Calculated properties

r2SCAN+rVV10 predicts that RbGaSn₂F₈ in P1̄ has an effective electron mass at 16° to the b* axis of 0.43 m_0, an effective mass of electrons at an angle of 17° to the crystallographic a axis of 0.69 m_0 and an electron effective mass at 19° from the normal to the ab plane of 0.99 m_0.
r2SCAN+U gives NiSb(PO4)2 in P21/m an electron effective mass along [010] of 0.56 m_0, an electron effective mass at 8° from the normal to the ab plane of 8.5 m_0 and an effective mass of electrons at an angle of 8° to the crystallographic a axis of 16 m_0.
DFT (r2SCAN) gives DyHoMgS₄ in Imma an electron effective mass along [100] of 0.46 m_0, a m_e*[001] of 0.47 m_0 and an electron effective mass along [010] of 0.47 m_0.
r2SCAN+rVV10 predicts that CH4CsN3 in Pnma has an electron effective mass along [010] of 0.45 m_0, a m_e*[001] of 13 m_0 and an electron effective mass along [100] of 14 m_0.
r2SCAN+U gives Sr₄CoHfO₈ in Cmmm an electron effective mass along [010] of 31 m_0 and a m_e*[001] of 48 m_0.
DFT (r2SCAN) predicts that Rb3ScV2O8 in P-3m1 has a conduction-band effective mass parallel to the ab plane of 1.2 m_0 and a m_e*[001] of 3.8 m_0.
r2SCAN+U predicts that ZnNiSi₂O₆ in C2/c has an effective mass of electrons at an angle of 17° to the crystallographic a axis of 0.55 m_0 and a conduction-band effective mass normal to that direction of 0.49 m_0.
DFT (r2SCAN) gives TlBa₂RuO₆ in C2/m an effective mass of electrons at an angle of 14° to the crystallographic a axis of 0.32 m_0, an electron effective mass along [010] of 0.33 m_0 and an electron effective mass at 14° from the normal to the ab plane of 0.36 m_0.